Computed values

PBEsol gives TlIr2Sc3 in P4/mmm, tetragonal a near-Fermi-level density of states (DOS, window half-width ≈ 0.4 eV) of 0.500 states/eV per atom and a highest zone-center phonon frequency of the computed cell of 315.4 1/cm.

r2SCAN predicts that MoZrN2 in P312, trigonal (keeping the TiMoN2 lattice) has a near-Fermi-level density of states (DOS, window half-width ≈ 0.4 eV) of 0.276 states/eV per atom.

r2SCAN predicts that ZrMo3Se8 in P-3m1, trigonal has a near-Fermi-level density of states (DOS, window half-width ≈ 0.4 eV) of 0.551 states/eV per atom.

r2SCAN gives WTaZr8 in P-1, triclinic a near-Fermi-level density of states (DOS, window half-width ≈ 0.4 eV) of 1.290 states/eV per atom, a Hill-averaged shear modulus GH of 33.92 GPa, an E_VRH of 91.26 GPa, a highest zone-center phonon frequency of the computed cell of 186.3 1/cm, a Voigt-Reuss-Hill Poisson ratio ν_VRH of 0.345 and a polycrystalline P-wave velocity of 4.157 km s⁻¹.

PBEsol predicts that Cu3BaO4 in Cmmm, orthorhombic has a near-Fermi-level density of states (DOS, window half-width ≈ 0.4 eV) of 0.328 states/eV per atom, a spin polarisation of the electronic states near the Fermi level of 4.50 % and a maximum site-projected spin moment of 0.207 Bohr magnetons.

WC predicts that In3CuLa in Fmm2, orthorhombic has a near-Fermi-level density of states (DOS, window half-width ≈ 0.4 eV) of 0.354 states/eV per atom.

PBEsol predicts that SnGe4 in C2/m, monoclinic has a near-Fermi-level density of states (DOS, window half-width ≈ 0.4 eV) of 0.071 states/eV per atom and a highest zone-center phonon frequency of the computed cell of 274.7 1/cm.

optB86b-vdW gives NbZrN2 in C2/m, monoclinic a near-Fermi-level density of states (DOS, window half-width ≈ 0.4 eV) of 0.452 states/eV per atom.